We ran r²SCAN on trigonal Zr₁₀Ge₆C in #162 and found that its a-axis resistivity at 300 K is 130 μΩ-cm and its c-axis resistivity at 300 K is 41 μΩ-cm.